| formula | symmetry | case | functional | remark | result |
|---|---|---|---|---|---|
| Mo₂WS₄Se₂ | P3m1 | - | rev-vdW-DF2 | - | ΔE_f -0.86 eV atom⁻¹ |
| CuBC₄N₄ | P-43m | - | RS-DDH | - | computed band gap E_g 6.11 eV |
| C8H18N2Te4 | C2/m | at 2 GPa | TASK | - | conduction-band effective mass 1.52 m_e |
| HoNaRb₂F₆ | I4/m | - | hybrid DFT (HSE06) | - | maximum atom-resolved spin moment 3.928 Bohr magnetons |
| LaBaO | P4/nmm | - | hybrid DFT (HSE06) | doubtful: it includes the strain energy of another functional's geometry | ΔE_f -1.96 eV atom⁻¹ |
| GdIn2 | P6/mmm | - | MACE-MPA-0 (machine-learned potential) | - | ΔE_f -0.44 eV atom⁻¹ |
| V₃C | Pnma | - | DFT (PBEsol) | - | volume 10.7 Å³/atom |
| A-type Tb₂O₃ | - | (0001) plane strained biaxially by +1% | DFT (PBEsol) | - | DOS within ~0.2 eV of E_F 2.576 states/eV per atom; DOS spin polarization near E_F -100 %; maximum atom-resolved spin moment 5.811 Bohr magnetons; E(ε) − E(0) 2.293 meV/atom; mean in-plane normal stress in the tension-positive convention 2.640 GPa |
| In₅La₄Se₁₃ | Pbam | using the La₄In₅S₁₃ cell parameters | DFT (r2SCAN) | - | DOS within ~0.4 eV of E_F 0.149 states/eV per atom; Voigt–Reuss–Hill shear modulus 27.29 GPa; Hill Young's modulus E_H 75.26 GPa; Hill-averaged Poisson ratio 0.379; polycrystalline longitudinal sound velocity 4.521 km s⁻¹; transverse sound velocity v_t of the polycrystalline aggregate 1.996 km s⁻¹ |
| Al₃Rh₂Fe | P4/mmm | +5.4% [100]/[001] shear strain | hybrid DFT (HSE06) | - | computed band gap E_g 0.00 eV |
| CuTiB | P-3m1 | (0001) plane strained biaxially by +3% | DFT (r2SCAN) | - | ε_⊥ (normal to the (0001) plane) -2.401 % |
| CdLa2MnO6 | R-3 | - | PBEsol+SOC | - | maximum atom-resolved spin moment 2.687 Bohr magnetons; largest absolute orbital contribution to an atom's magnetic moment 0.027 Bohr magnetons |
| W₄NbTa | C2/m | - | DFT (r2SCAN) | - | ΔE_f -0.09 eV atom⁻¹ |
| Ti2PSb | P63/mmc | - | LAK | - | 589 nm reflectivity 42.53 %; RI at 589 nm 3.221; imaginary part of the refractive index at 589 nm 2.145; RI at 193 nm 1.758; imaginary part of the refractive index at 193 nm 2.329 |
| ScGaIn₄P₆ | Pmm2 | - | hybrid DFT (HSE06) | - | computed band gap E_g 1.84 eV |
| Mg2Zn6S5Se3 | P3m1 | - | r2SCANh | - | computed band gap E_g 2.75 eV |